DFT results

We ran the study of a defect (r2SCAN, against HSE06's band edges) on Mn on Si's site in diamond cubic Si (Fd-3m) and found that its defect's formation energy in mid-gap, under the growth that favours it is 2.61 eV.
When a substitutional Cu impurity at the Sc site in orthorhombic Sc2S3 (Fddd) is calculated with r2SCAN, against HSE06's band edges, the defect's donor level, below the conduction-band bottom is 1.84 eV, the defect's acceptor level, above the valence-band top is 0.68 eV, the defect's deepest level, from the nearer band edge is 0.68 eV, the peak of the defect's emission is 0.92 eV and the defect's classical barrier to capture is 0.54 eV.
When MoPt2-type WPt2 is calculated with r2SCAN, quasi-harmonic to first order, the mean linear thermal expansion at 300 K by r2SCAN is 7.9 10⁻⁶/K, the mean linear thermal expansion from 300 to 1000 K by r2SCAN is 8.1 10⁻⁶/K, the mean Grüneisen parameter at 300 K by r2SCAN is 2.75 and the thermal pressure coefficient at 300 K by r2SCAN is 7.33 MPa/K.
When V7O13 (P-1) is calculated with r²SCAN, the largest atomic moment is 1.21 μB, the magnetisation is 0.53 T and the lead of parallel spins over the best other order is 10 meV per magnetic atom.
We ran r²SCAN on the orthorhombic Ba3Ag4Sn4 (011) surface (Immm) and found that its surface energy is 0.63 J/m2.
When rhombohedral Ti3Al2 (R-3m) is calculated with r²SCAN, the shear modulus is 61 GPa and the Young's modulus is 155 GPa.
We ran a fit to the RPA's screening (on r2SCAN's bands) on cubic Sc3Al5O12 (Ia-3d) and found that its inverse range of the screening is 1.43 Å⁻¹.
When rhombohedral In3AlO6 (R-3) (temperature: 300, carriers: electrons, doping: 19) is calculated with r²SCAN, the ratio of the best axis's peak power factor with electrons at 300 K by AMSET to the worst axis's at that doping is 1.1, the peak figure of merit with electrons at 300 K for an assumed lattice is 0.11, the electrons' deformation potential is 5.9 eV, the electronic permittivity, as AMSET was given it is 4.0, the static permittivity, as AMSET was given it is 10.7 and the polar phonon's effective energy is 72 meV.
When the tetragonal Hf2TiN3 (001) surface (I4/mmm) is calculated with PET-MAD, the adsorption energy of whole H2O by a learned potential, which relaxed the structures is -0.59 eV.
When orthorhombic Sr2Si5N8 (Pmn21) is calculated with TASK, the calculated excess of the least direct gap over the band gap in TASK is 0.00 eV.
When Li3BiTe3 (R-3) is calculated with r2SCAN+rVV10 (remark: with spin-orbit coupling), the energy above competing phases is 76 meV/atom.
When orthorhombic Rh6AuIn5 (Cmmm) is calculated with r²SCAN, the volume is 16.3 Å³/atom.
We ran HSE06 on tetragonal MgHgZn2S4 (I-4) and found that its volume is 22.0 Å³/atom.
When the orthorhombic ScRhSi (102) surface (Pnma) is calculated with r²SCAN, the surface energy is 1.88 J/m2.
We ran r²SCAN on the (104) surface of ThCu2Si2 (I4/mmm) and found that its surface energy is 1.44 J/m2.
We ran HSE06 on orthorhombic RaZn2O3 (Immm) and found that its calculated band gap is 2.88 eV.